Calculated properties

Calculations on Be2Al2Si2P5N [P1] with DFT-r2SCAN yield a calculated minimum direct energy gap of 1.372 eV.